DFT results

crystal & system & method & remark & ionisation energy change ΔIE from the bare film (bulk band-edge reference, two-face average) [eV] \\
\hline
unsupported 3-cation-layer ZrO$_{2}$ ($\bar{1}$11) slab cleaved from the monoclinic P21/c phase & with 4 adsorbed H$_{2}$O per face in a 44 Å² surface unit cell & one-shot HSE06 on r2SCAN+rVV10 orbitals and geometries & not checked against measurements; some molecules are loosely bound and turn easily; sensitive to the arrangement of H & -1.54 \\
free-standing Hf$_{0.5}$Zr$_{0.5}$O$_{2}$ slab (parent phase: polar orthorhombic Pca21, orientation: (011), cation layers: 8) & spontaneous polarization along c, Hf/Zr/Hf/Zr plane sequence, top and bottom surfaces each with 1 H$_{2}$O added per 37 Å² & one-shot HSE06 on r2SCAN+rVV10 orbitals and geometries & not checked against measurements; the bare film is only metastable; it may have no barrier to the lower form; sensitive to the arrangement of H; only metastable & 0.70 \\
freestanding HfO$_{2}$ membrane with (100) faces and 6 cation layers, derived from the antipolar orthorhombic Pbca polymorph & Miller indices referred to a 10.0 × 5.2 × 5.0 Å cell, NH substituted for O, 1 per 26 Å² surface cell on each side & HSE06 on r2SCAN+rVV10 geometries & not checked against measurements; the bare film is only metastable; sensitive to the arrangement of H & -0.87 \\